Task: estimate the DFT-r2SCAN result for SnGe3C6 in Imm2.
Answer: density of states within about 0.2 eV of the Fermi energy 0.126 states/eV per atom

Task: estimate the DFT-r2SCAN result for Ta5Ni in P4/mmm, No. 123.
Answer: density of states within about 0.2 eV of the Fermi energy 1.124 states/eV per atom